Simulation summary

Compound & Symmetry & Case & Theory & Result \\
\hline
MgBeMn2Te4 & Cm & +1.5% uniaxial strain along [010] & HSE06 hybrid DFT & calculated band gap 2.6 eV \\
Ca2HfS2Se2 & I4/mmm & - & HSE06 hybrid DFT & calculated smallest direct gap 1.127 eV \\
SnF2 & P4/nmm & using the PbF2 cell parameters & DFT-LDA & calculated smallest direct gap 3.108 eV \\
AcMnTeO6 & P312 & - & LAK & net moment 0.4 μB/atom \\
FePt4Zn & P4/mmm & - & AM05 & density of states within about 0.2 eV of the Fermi level 0.595 states/eV per atom; spin polarisation near the Fermi level -18.67 %; largest spin moment on one atom 2.920 μB \\
Ac2SeTeH2 & P-3m1 & - & DFT (PBEsol) & bulk modulus 66 GPa \\
BaHfSb2O8 & P-3m1 & - & DFT (PBEsol) & energy of formation -2.1 eV/atom \\
Al3Ga3P2As4 & P3m1 & - & PET-MAD-S 1.6 (machine-learned potential) & volume 22 Å³/atom \\
BeHgZn2S3Se & Cm & - & PET-OMat-S (machine-learned potential) & shear modulus (Hill average) 26.64 GPa; Young's modulus (Hill average) 69.85 GPa; Poisson's ratio (Hill average) 0.311; longitudinal speed of sound in a polycrystal 4.373 km/s; transverse speed of sound in a polycrystal 2.289 km/s; elastic Debye temperature 276.1 K \\
YSi2 & Cmcm & - & SCAN & density of states within about 0.2 eV of the Fermi level 0.434 states/eV per atom \\
Fe6Ga2N & P4/mmm & (001) plane strained biaxially by +2.4% & PBEsol+DMFT & calculated band gap 0.0 eV \\
Ni2Co3 & I4/mmm & - & PBEsol+SOC & calculated band gap 0.0 eV \\